DFT results

CHGNet 0.3.0 (machine-learned potential) gives O3-NaTiO2 a V/N of 10.8 Å³/atom. HSE06 predicts that Ag2CaGe (#225) has a ΔH_f of -0.19 eV atom⁻¹. PBEsol predicts that YAg2Ga2 (#139) (under 2.5 GPa pressure) has an electronic density of states near the Fermi level (within about 0.2 eV) of 0.523 states/eV per atom. HSE06 gives BeZnHg4S2Se4 (#8) a density of 7.072 g/cm3, a ⟨d_NN⟩ of 2.375 Å, a length of lattice vector a of 7.111 Å, a unit cell dimension b of 12.42 Å, a c of 6.682 Å and a conventional unit cell angle β of 90.28 °. r²SCAN gives Cs2NaFeI6 (#164) a density of 4.237 g/cm3, a ⟨d_NN⟩ of 3.095 Å, a length of lattice vector a of 8.242 Å, a c of 7.369 Å and an average Fe-site bond length (6 nearest neighbors) of 2.819 Å. r²SCAN gives aluminum titanate (#58) (ε_biax = +3% in the (010) plane) a mean biaxial stress (tension positive) of 8.006 GPa. PBEsol gives smithsonite (zinc carbonate) (#167) a static ε_r of 9.9. Experimentally, it has a static permittivity of 9.5 (smithsonite). PET-OMat-S (machine-learned potential) predicts that CsTcF6 (R-3m) has a V/N of 20.2 Å³/atom. MACE-MPA-0 (machine-learned potential) gives La6BiSbS6 (#8) a Voigt–Reuss–Hill shear modulus of 19.28 GPa, an E_Hill of 49.97 GPa, a Poisson's ratio (Voigt–Reuss–Hill average) of 0.295, a polycrystalline longitudinal elastic wave velocity v_l of 3.735 km s⁻¹, a transverse sound velocity v_t of the polycrystalline aggregate of 2.013 km s⁻¹ and a θ_D from elastic constants of 206.9 K. HSE06 gives W3Au (#223) ([111] axis strained uniaxially by +0.8%) a calculated band gap E_g of 0.00 eV. PBEsol predicts that FeCo4Pt (F-43m) has a frequency of the lowest Γ-point optical mode (negative values denote imaginary frequencies) of 59.06 1/cm. MACE-MPA-0+D3(BJ) (machine-learned potential) predicts that TeF6 (Im-3m) (at 6 GPa) has a V/N of 15.3 Å³/atom.